* amorphous SrTiO3, reaction Ti-O + H2 → Ti-H + H-O of one molecule with one Ti-O bond, at one 1.99 Å bond picked as typical, with the attacked Ti bonded to 5 O, and the leaving O to 2 Ti and 2 Sr at angles of 86°, 97° and 101° to the bond: rev-vdW-DF2 on r²SCAN+rVV10 geometries (remark: not checked against measurements; a learned potential made the glass; the search is unsure in glasses with a metal) E(pre-reaction complex) − E(empty glass) − E(free molecule) 0.58 eV
* GeSe2 glass, reaction Ge-Se + H2O → Ge-OH + H-Se of one molecule with one Ge-Se bond, attack on Ge bonded to 4 Se, cleaving one typical 2.4 Å bond to Se that bridges 2 Ge at 101°: r²SCAN+rVV10 (remark: not checked against measurements; a learned potential made the glass) E(pre-reaction complex) − E(empty glass) − E(free molecule) -0.40 eV
* BPSG with an atomic ratio B:P:Si = 3:2:14 (modeled as Si28B6P4O75), reaction B-O + CH3OH → B-OCH3 + H-O of one molecule with one B-O bond, B–O scission at a site chosen as representative, 1.36 Å bond, target B bound to 3 O, leaving-group O shared by 1 B and 1 Si with a bridging angle of 139°: PBE0-D3(BJ) on r²SCAN+rVV10 geometries (remark: not checked against measurements; the glass is a bond-switching model; other bonds change too) E(pre-reaction complex) − E(empty glass) − E(free molecule) -0.43 eV
* a-SiOCN (11 at.% H, Si40O40N18C10H14 supercell), reaction Si-N + HBr → Si-Br + H-N of one molecule with one Si-N bond, attack on Si bonded to 3 O and 1 N at one representative 1.74 Å bond, leaving N bonded to 1 H and 2 Si, its other bonds at 107° and 139° to the attacked one: PBE0-D3(BJ) on r²SCAN+rVV10 geometries (remark: not checked against measurements; the glass is a bond-switching model) E(pre-reaction complex) − E(empty glass) − E(free molecule) -0.51 eV